DFT results

According to GW (G0W0@r2SCAN), orthorhombic barium disilicide (Pnma) (+3.6% equibiaxial strain in (100)) has a computed band gap of 1.46 eV. As measured, unstrained BaSi2 (orthorhombic BaSi2 type, Pnma) has a band gap of 1.3 eV (300 K, indirect).